DFT results

SrNi2SnSb (space group P4/nmm) by r²SCAN => dNN(Ni–Sb) 2.56 Å, dNN(Ni–Sn) 2.60 Å, dNN(Sr–Ni) 3.35 Å
Co1 Fe1 Ta1 Zn1 (space group F-43m, cubic) by r²SCAN => dNN(Fe–Zn) 2.57 Å, dNN(Ta–Co) 2.57 Å, dNN(Ta–Fe) 2.57 Å
Cl6 Cs1 K1 U1 (space group P-31c, trigonal) by r2SCAN+U => dNN(U–Cl) 2.64 Å, dNN(K–Cl) 3.14 Å, dNN(Cs–Cl) 3.51 Å
Hf3RhZn2 (space group P4/mmm) by r²SCAN => dNN(Hf–Rh) 2.81 Å, dNN(Hf–Zn) 2.84 Å
Ba1 Ga2 Te4 (space group P4/nbm, tetragonal) by r2SCAN+rVV10 => dNN(Ga–Te) 2.63 Å, dNN(Ba–Te) 3.58 Å
Au1 Pd4 Sb3 Sr2 (space group P-4m2, tetragonal) by r²SCAN => dNN(Pd–Sb) 2.60 Å, dNN(Pd–Au) 2.69 Å, dNN(Sr–Au) 3.49 Å
Co3 Cr3 O16 Sb2 (space group P1, triclinic) by r2SCAN+U => dNN(Cr–O) 1.81 Å, dNN(Co–O) 1.83 Å, dNN(Sb–O) 1.93 Å
C6H4Cl2N2O (space group C2/c, monoclinic) by r2SCAN+rVV10 => dNN(H–N) 1.03 Å, dNN(C–H) 1.08 Å, dNN(C–O) 1.22 Å, dNN(C–N) 1.33 Å, NN C–C separation 1.38 Å, dNN(C–Cl) 1.72 Å
Ru2Rh9Pt (space group P4/mmm) by r²SCAN => dNN(Ru–Rh) 2.63 Å, NN Rh–Rh separation 2.67 Å, dNN(Rh–Pt) 2.69 Å
Ba1 Ni1 P1 (space group P2_1/c, monoclinic) by r²SCAN => dNN(Ni–P) 2.17 Å, dNN(Ba–P) 3.28 Å
I2 Na2 Rb2 S1 (space group I4/mmm, tetragonal) by r2SCAN+rVV10 => dNN(Na–S) 2.63 Å, dNN(Rb–S) 3.16 Å, dNN(Rb–I) 3.70 Å
Cs2 Hf1 Mn1 Se4 (space group Fddd, orthorhombic) by r2SCAN+rVV10 => dNN(Hf–Se) 2.50 Å, dNN(Mn–Se) 2.54 Å, dNN(Cs–Se) 3.78 Å